Simulation summary

Task: estimate the PBE0-D3(BJ)//ωB97X-D3(BJ) result for the gas-phase dissociation Ni(MeCp)H → Ni(MeCp) + H (remark: not checked against measurements).
Answer: BDE at 0 K 2.88 eV